rhombohedral Cu<sub>3</sub>Pt<sub>3</sub>Se<sub>8</sub> [R-3m, rhombohedral] by r2SCAN -> ΔH<sub>f</sub> -0.33 eV atom⁻¹
PrAsTe [Pnma] by r²SCAN+rVV10 -> ΔH<sub>f</sub> -1.44 eV atom⁻¹